Within transition-state theory on HSE06-D3(BJ)//r²SCAN+rVV10, WF6 adsorbed on a full inhibitor layer of acetylacetone (enol) (bound by Hacac + NH2* → C5H7O2* + NH3; 3.4 per nm²) on a-Si3N4 with 4.3 NH2/nm² and 4.3 NH/nm² (A = 1.16 nm², P = 10 Pa) (remark: not checked against measurements; one patch of a glass that a learned potential made; the slab has a lower form; with estimated vibrations) is found to have a log10(equilibrium coverage) of the molecularly adsorbed species at 400 °C, as a fraction of sites and with reactions neglected of -10.0.

HfCl4 adsorbed on a full inhibitor layer of (dimethylamino)trimethylsilane (bound by SiMe3(NMe2) + H* → SiC3H9* + C2H7N; 2.7 per nm²), less one molecule per cell, on OH-terminated amorphous Al2O3 (7.2 OH nm⁻²) (A = 1.11 nm², P = 10 Pa) was studied in transition-state theory on r²SCAN+rVV10 (remark: not checked against measurements; one patch of a glass that a learned potential made; the slab has a lower form; with estimated vibrations), where its log10(equilibrium coverage) of the molecularly adsorbed species at 250 °C, as a fraction of sites and with reactions neglected equals 0.0.

HfCl4 adsorbed on Si(100)-(2×1), with one Cl on each dimer atom (1.18 nm² cell, gas at 10 Pa) was studied in transition-state theory on optB88-vdW//r²SCAN+rVV10 (remark: not checked against measurements), where its log10(equilibrium coverage) of the molecularly adsorbed species at 250 °C, as a fraction of sites and with reactions neglected equals -8.8.

Within transition-state theory on r²SCAN+rVV10, tricarbonyl(trimethylenemethane)ruthenium adsorbed on a full inhibitor layer of pyrrole (bound by pyrrole → C4H4N* + ½ H2; 3.9 per nm²), less one molecule per cell, on TiN (100), bare (A = 1.78 nm², P = 10 Pa) (remark: not checked against measurements; the inhibitors move aside, over an unknown barrier; with estimated vibrations) is found to have a log10(equilibrium coverage) of the molecularly adsorbed species at 250 °C, as a fraction of sites and with reactions neglected of -2.2.

Within transition-state theory on ωB97M-V//r²SCAN+rVV10, dichlorobis(cyclopentadienyl)hafnium adsorbed on methylated amorphous SiO2 with 2.8 Si-CH3/nm² and 1.4 OH/nm² (model of SiOCH) (A = 1.45 nm², P = 10 Pa) (remark: not checked against measurements; one patch of a glass that a learned potential made; the slab may have a lower form) is found to have a log10(equilibrium coverage) of the molecularly adsorbed species at 250 °C, as a fraction of sites and with reactions neglected of -5.9.

RuO4 adsorbed on a full inhibitor layer of methanesulfonic acid (bound by MeSO3H → CH3SO3* + ½ H2; 5.7 per nm²) on bare Ru(0001) slab (A = 1.57 nm², P = 10 Pa) was studied in transition-state theory on r²SCAN+rVV10 (remark: not checked against measurements; each molecule is taken to wait as the bound ion; the adsorbed precursor is ionized, so this holds only at about one per cell; with estimated vibrations), where its log10(equilibrium coverage) of the molecularly adsorbed species at 250 °C, as a fraction of sites and with reactions neglected equals 0.0.

Tricarbonyl(trimethylenemethane)ruthenium adsorbed on a full inhibitor layer of acetic acid (bound by AcOH + OH* → C2H3O2* + H2O; 4.1 per nm²) on native oxide of molybdenum, modeled as amorphous MoO3 with 4.1 OH per nm² (A = 1.46 nm², P = 10 Pa) was studied in transition-state theory on optB88-vdW//r²SCAN+rVV10 (remark: not checked against measurements; a structure isn't fully relaxed; one patch of a glass that a learned potential made; the reference layer relaxed to a lower form; with estimated vibrations), where its log10(equilibrium coverage) of the molecularly adsorbed species at 250 °C, as a fraction of sites and with reactions neglected equals -7.3.

(1,3-cyclohexadiene)(p-cymene)ruthenium adsorbed on OH-terminated amorphous HfO2 (6.7 OH nm⁻²) (A = 1.19 nm², P = 10 Pa) was studied in transition-state theory on optB88-vdW//r²SCAN+rVV10 (remark: not checked against measurements; one patch of a glass that a learned potential made), where its log10(equilibrium coverage) of the molecularly adsorbed species at 250 °C, as a fraction of sites and with reactions neglected equals -0.3.

Within transition-state theory on rev-vdW-DF2//r²SCAN+rVV10, MoO2Cl2 adsorbed on a full inhibitor layer of butanoic acid (bound by nPrCOOH → C4H7O* + O* + ½ H2; 3.9 per nm²), less one molecule per cell, on bare Mo(110) (1.54 nm² cell, gas at 10 Pa) (remark: not checked against measurements; with estimated vibrations) is found to have a log10(equilibrium coverage) of the molecularly adsorbed species at 400 °C, as a fraction of sites and with reactions neglected of 0.0.

Within transition-state theory on r²SCAN+rVV10, HfCl4 adsorbed on a full inhibitor layer of (dimethylamino)trimethylsilane (bound by SiMe3(NMe2) → SiC5H14N* + ½ H2; 2.0 per nm²), less one molecule per cell, on bare Cu(100) slab (A = 1.01 nm², P = 10 Pa) (remark: not checked against measurements; with estimated vibrations) is found to have a log10(equilibrium coverage) of the molecularly adsorbed species at 250 °C, as a fraction of sites and with reactions neglected of 0.0.

Within transition-state theory on rev-vdW-DF2//r²SCAN+rVV10, HfCl4 adsorbed on a full inhibitor layer of thiophene (bound by thiophene → C4H4S*; 2.7 per nm²) on bare W(110) (1.48 nm² cell, gas at 10 Pa) (remark: not checked against measurements; with estimated vibrations) is found to have a log10(equilibrium coverage) of the molecularly adsorbed species at 250 °C, as a fraction of sites and with reactions neglected of -8.6.

Tetrakis(dimethylamido)hafnium adsorbed on a full inhibitor layer of bis(dimethylamino)dimethylsilane (bound by SiMe2(NMe2)2 + H* → SiC4H12N* + C2H7N; 2.3 per nm²), less one molecule per cell, on hydroxylated monoclinic ZrO2(-111) with 4.5 bridging OH nm⁻² (A = 1.33 nm², P = 10 Pa) was studied in transition-state theory on ωB97M-V//r²SCAN+rVV10 (remark: not checked against measurements; with estimated vibrations), where its log10(equilibrium coverage) of the molecularly adsorbed species at 250 °C, as a fraction of sites and with reactions neglected equals -0.2.

Tricarbonyl(trimethylenemethane)ruthenium adsorbed on a full inhibitor layer of 3-hexyne (bound by hexyne + H* → C6H11*; 2.8 per nm²) on Cu2O(100) slab with 5.6 bridge-bonded OH per nm² (native Cu oxide model) (A = 1.43 nm², P = 10 Pa) was studied in transition-state theory on HSE06-D3(BJ)//r²SCAN+rVV10 (remark: not checked against measurements; with estimated vibrations), where its log10(equilibrium coverage) of the molecularly adsorbed species at 250 °C, as a fraction of sites and with reactions neglected equals -9.7.

Within transition-state theory on rev-vdW-DF2//r²SCAN+rVV10, bis(ethylcyclopentadienyl)ruthenium adsorbed on a full inhibitor layer of trimethoxy(propyl)silane (bound by Si(nPr)(OMe)3 + H* → SiC5H13O2* + CH4O; 2.0 per nm²), less one molecule per cell, on OH-terminated amorphous TiO2 (4.1 OH nm⁻²) (A = 1.46 nm², P = 10 Pa) (remark: not checked against measurements; one patch of a glass that a learned potential made; with estimated vibrations) is found to have a log10(equilibrium coverage) of the molecularly adsorbed species at 250 °C, as a fraction of sites and with reactions neglected of -7.1.

Within transition-state theory on rev-vdW-DF2//r²SCAN+rVV10, bis(cyclopentadienyl)ruthenium adsorbed on OH-terminated amorphous Ta2O5 (4.7 OH nm⁻²) (A = 1.27 nm², P = 10 Pa) (remark: not checked against measurements; one patch of a glass that a learned potential made; the slab has a lower form) is found to have a log10(equilibrium coverage) of the molecularly adsorbed species at 250 °C, as a fraction of sites and with reactions neglected of -4.4.